Calculated properties

K2SbF6 (P4_2/mnm), 121Sb nuclear gamma resonance (NGR) spectrum by DFT (r2SCAN) → isomeric shift of Sb referred to InSb -2.63 mm/s, electric quadrupole interaction parameter eQV_zz for antimony -1.20 mm/s, electric field gradient Vzz at Sb 2.73 ×10²¹ V/m², electric field gradient asymmetry η at the antimony nucleus 0.57
Au2SnSb (P4/mmm), 121Sb nuclear gamma resonance (NGR) spectrum by DFT (r2SCAN) → isomeric shift of Sb referred to InSb -1.87 mm/s, electric quadrupole interaction parameter eQV_zz for antimony -1.29 mm/s, electric field gradient Vzz at Sb 2.94 ×10²¹ V/m², electric field gradient asymmetry η at the antimony nucleus 0.00
BaAg4Sb2 (P4_2/mnm), 121Sb nuclear gamma resonance (NGR) spectrum by DFT (r2SCAN) → isomeric shift of Sb referred to InSb 0.65 mm/s, electric quadrupole interaction parameter eQV_zz for antimony 12.91 mm/s, electric field gradient Vzz at Sb -29.4 ×10²¹ V/m², electric field gradient asymmetry η at the antimony nucleus 0.58
Er3Cu3Sb4 (I-43d), 121Sb nuclear gamma resonance (NGR) spectrum by DFT (r2SCAN) → isomeric shift of Sb referred to InSb 1.26 mm/s, electric quadrupole interaction parameter eQV_zz for antimony 7.25 mm/s, electric field gradient Vzz at Sb -16.5 ×10²¹ V/m², electric field gradient asymmetry η at the antimony nucleus 0.00